Calculated properties

We ran a mean-field microkinetic model on rev-vdW-DF2 (worse than guessing on published processes) on thermal TiSi₂ ALD with TiI₄ in the first half-cycle and SiH₃N(CH₃)₂ in the second, on the Si termination of C49-TiSi₂(021) (a < c < b) (doses: 10 Pa for 2 s then 100 Pa for 10 s, with 5 s purges) (remark: this model missed its lab check; some by-products' volatility is assumed; saturation is unsure, as dense layers rebuild the surface; self-limited growth, with solid C favoured; not yet steady) and found that its net Si growth per cycle (300 °C) is 1.1 atoms/nm², its net Ti growth per cycle (300 °C) is 0.54 atoms/nm², its net Si growth per cycle (400 °C) is 3.4 atoms/nm² and its net Ti growth per cycle (400 °C) is 1.7 atoms/nm².